monoclinic HfO$_2$, substitutional silicon on the hafnium site next to copper in an interstitial position, charge 0, spin 1/2, about C1 symmetry, nucleus: Hf with 7 O at 2.04 to 2.24 Å, 5.13 Å from the atom with the most spin
functional: DD-PBE0 on HSE06 geometries
remark: hardly checked against measurements for such a metal; the isotropic part lacks core polarization
isotropic ¹⁷⁷Hf hyperfine coupling a: 7.14 MHz
axial ¹⁷⁷Hf hyperfine coupling b (A∥ = a + 2b): 0.58 MHz